{"formula": "CdCr2Se4", "sg": "I41/amd", "xc": "DFT (r2SCAN)", "calculated largest energy gap near the Fermi level [eV]": 0.834, "calculated highest occupied to lowest unoccupied eigenvalue gap [eV]": 0.834, "experimental value": "CdCr2Se4 (spinel, Fd-3m): optical gap = 1.32 eV (298 K, optical absorption edge)"}
{"formula": "TiCrP", "sg": "P-62m", "case": "(10-10) surface, 5.5 Å film", "xc": "DFT-PBE", "remark": "doubtful", "work function Φ [eV]": 4.05}
{"formula": "β-silicon carbide", "case": "aluminum on the silicon site (Al_Si), 1 in 27", "xc": "DFT-PBEsol", "remark": "doubtful: it includes the strain energy of another functional's geometry", "substitutional energy [eV]": 1.85}
{"formula": "2H-WTe2", "sg": "P63/mmc", "case": "sheet, 3 layers", "xc": "LDA (VWN)", "calculated E_g^dir [eV]": 1.036}
{"formula": "BaAg2SnSe4 (001)", "sg": "No. 23", "case": "8.6 Å film", "xc": "DFT-PBE", "average nearest-neighbor distance [angstrom]": 2.663, "film thickness t from the outermost nuclear positions [angstrom]": 7.376, "minimum interatomic distance [angstrom]": 2.507}
{"formula": "SnSiGe2 (11-20)", "sg": "No. 160", "case": "4.1 Å film, hydrogen-capped", "xc": "DFT-PBE", "IP [eV]": 4.95}
{"formula": "Be2YN2Br", "sg": "P-6m2", "xc": "DFT-PBE", "calculated band gap E_g [eV]": 0.00}
{"formula": "HZO", "sg": "No. 7", "case": "neutral hafnium vacancy (V_Hf), 24-atom cell", "xc": "DFT-PBEsol", "mean outward NN displacement Δr around the defect [angstrom]": 0.264, "displacement d_max of the most displaced host atom [angstrom]": 0.932}
{"formula": "CaSnF6", "sg": "No. 148", "case": "antimony on the tin site (Sb_Sn), 1 in 4", "xc": "revPBE", "total magnetic moment per cell [Bohr magnetons]": 1, "largest on-site spin moment [Bohr magnetons]": 0.302}
{"formula": "InGaSSe", "sg": "No. 186", "xc": "rev-vdW-DF2", "calculated band gap E_g [eV]": 0.65}
{"formula": "lonsdaleite (carbon)", "sg": "No. 194", "case": "(10-11) facet, 8.7 Å film, hydrogen-capped", "xc": "WC", "IP [eV]": 3.29}
{"formula": "Hg2STe (11-20)", "sg": "No. 156", "case": "4.4 Å film", "xc": "DFT-PBE", "remark": "doubtful: it includes the strain energy of another functional's geometry", "surface energy [J m⁻²]": 0.09}
{"formula": "GeCrTe3", "case": "isolated sheet", "xc": "PBE+U", "conduction band minimum below the vacuum level [eV]": 4.44}
{"formula": "YScGa4N6", "sg": "No. 8", "xc": "DFT (LDA)", "remark": "doubtful: it includes the strain energy of another functional's geometry", "formation enthalpy [eV/atom]": -1.15}
{"formula": "AuGa (100)", "sg": "No. 62", "case": "9.3 Å film", "xc": "DFT-PBE", "surface energy [J m⁻²]": 0.72}
{"formula": "Cd3SSeTe (010)", "sg": "No. 44", "case": "6.6 Å film", "xc": "DFT-PBEsol", "remark": "doubtful: it includes the strain energy of another functional's geometry", "surface energy [J m⁻²]": 0.35}